Computed values

| compound | symmetry | system | experiment | method | remark | result |
|---|---|---|---|---|---|---|
| LiGaO2 | Pmc21 | (110) surface | - | r2SCAN+rVV10 | - | semilocal ionization energy 7.05 eV; semilocal EA 3.27 eV |
| MgTe incorporating 17% ZnTe and 10^15.6 nitrogen atoms per cm³, grown at 600 °C with anion share 0.7 under a hydrogen pressure of 10^0 bar and subsequently heat-treated at 600 °C | - | - | - | VASP (PBEsol) | an upper limit | decimal logarithm of the compensation charge density in cm⁻³ 12 |
| ordered K0.5Li0.5NbO3 | No. 99 | (100) face | - | r2SCAN+rVV10 | - | semilocal ionization energy 4.54 eV; semilocal EA 2.27 eV |
| Li4TiS4 | I222 | (001) surface, against: water | - | DD-RSH-CAM, with the vacuum from r2SCAN+rVV10 | - | depth of the valence band maximum below the vacuum level from DD-RSH-CAM 8.51 eV; E_vac − E_CBM (DD-RSH-CAM) 5.37 eV |
| zinc-doped CuI with a dopant concentration of 10^16 cm⁻³, grown at 350 °C and anion share 0.7 | - | - | - | VASP (PBEsol with hybrid band edges) | - | decimal logarithm of the hole number density per cubic centimetre 19.07 |
| InHf2SbO8 | C2/c | - | - | r²SCAN | - | net magnetization 0.00 μ_B/atom |
| MgLi2Cl4 | No. 227 | - | - | r²SCAN | - | formation enthalpy -2.08 eV/atom |
| A15 W | - | - | - | GGA-PBE | - | net magnetization 0.00 μ_B/atom |
| Li2SiS3 | Cmc21 | gap: HSE06 | - | the Bethe-Salpeter equation (on r2SCAN's bands) | - | S1 exciton binding energy (BSE) 0.771 eV; ΔEST 207.0 meV |
| Sr2SCl2 | No. 164 | - | - | GW (G0W0@r2SCAN) | - | calculated VBM–CBM gap 6.14 eV |
| MoBS3 | No. 164 | - | - | r2SCAN+D4 | - | net magnetization 0.00 μ_B/atom |
| YSF | No. 186 | - | - | r2SCAN+D4 | - | formation enthalpy -3.34 eV/atom |
| In2O3: In2O3 with 1 F and 2 H added, structure 25fe9a | - | - | - | Our DFT code (PBEsol) | - | net change in energy since the start -0.23 eV |
| ordered Cs0.6Li0.4F | No. 139 | - | - | r²SCAN | - | ion-clamped dielectric constant (r²SCAN) 2.30 |
| Ba(BrO3)2 | C2/c | - | - | r²SCAN | - | density ρ 3.99 g/cc; energy relative to the most stable decomposition products 119 meV/atom; cohesive energy per atom 3.16 eV/atom |
| Co2CaSi2 | No. 139 | (001) face, another termination, nonmagnetic calculation | - | r²SCAN | - | surface energy 1.44 J/m2 |
| magnesium-doped CuAlO2 with a dopant concentration of 10^16 cm⁻³, grown at 1100 °C with anion and copper shares of 1 and 0.5 respectively | - | - | - | VASP (PBEsol) | a lower limit | log10 of the solubility limit in cm⁻³ 21.50 |
| chalcopyrite-type SnZnP2 | - | - | density 4.527 g/cm³ (chalcopyrite, X-ray) | r2SCAN+rVV10 | - | density ρ 4.57 g/cc; energy relative to the most stable decomposition products -32 meV/atom; cohesive energy per atom 3.33 eV/atom |
| InPdLa | No. 189 | (11-21) face | - | PET-MAD, on structures that it relaxed and DFT didn't | on the LaPd side of (11−21), nearest to Pd | dissociative adsorption barrier of gas-phase N2 (MLIP, on MLIP-relaxed structures) 0.36 eV; N2 dissociation barrier from the adsorbed state, with energies and relaxed structures from a machine-learned interatomic potential 0.91 eV; transition-state energy for N2 dissociation (MLIP energies and geometries) 0.36 eV; dissociative adsorption energy of N2 with fragments on neighboring sites, relaxed and evaluated with a machine-learned potential -1.00 eV |
| germanium–silicon with 10% silicon content, grown at 900 °C and doped with gallium to 10^20.45 atoms/cm³ and antimony to 10^19.8 atoms/cm³ | - | - | - | Our DFT code (r2SCAN) | - | decimal logarithm of the hole number density per cubic centimetre 20.34; EA − EV 0.0116 eV; log10 of the solubility limit in cm⁻³ 20.95 |
| PdP2 | No. 15 | - | - | HSE06+D3 | - | formation enthalpy -0.58 eV/atom |
| L12 Pt3Zn | Pm-3m | (221) surface | - | r²SCAN | - | surface energy 1.75 J/m2 |
| Si, doped with 10^17.3 cm⁻³ Ga and 10^16 cm⁻³ P, grown at 1100 °C with 10^−4 bar of hydrogen, annealed at 600 °C | - | - | - | Our DFT code (r2SCAN) | - | decimal logarithm of the hole number density per cubic centimetre 17.24; log10 of the solubility limit in cm⁻³ 20.39; supersaturation Δμ -0.964 eV |
| HgAl2O7B2 | No. 155 | (10-14) face | - | r2SCAN+rVV10 | - | EA (slab functional) 4.66 eV; ionisation energy IE at the slab's level of DFT 7.71 eV |
| 2H-CoBaO3 | No. 194 | - | density 6.1 g/cm³ (BaNiO3 type) | r2SCAN+U | - | density ρ 6.13 g/cc; energy relative to the most stable decomposition products -31 meV/atom |
| ScCuSrTe3 | No. 63 | - | - | HSE | - | calculated VBM–CBM gap 0.91 eV |
| PaSb | No. 225 | (100) face | - | r²SCAN | - | work function Φ 3.52 eV |
| WB2P4 | P63mc | - | - | r²SCAN | - | formation enthalpy -0.42 eV/atom |
| CuSi2P3 | No. 44 | - | - | r2SCAN+rVV10 | - | formation enthalpy -0.27 eV/atom |
| PbNi2Ho2 | No. 65 | - | - | r²SCAN | - | density ρ 10.69 g/cc; energy relative to the most stable decomposition products 0 meV/atom; electronic DOS g(EF) 0.58 per eV per atom |
| half-Heusler BiNiY | - | - | - | HSE | - | calculated Eg^dir 1.19 eV |
| Ti2Hf | No. 191 | (11-21) face | - | r²SCAN | - | work function Φ 3.45 eV |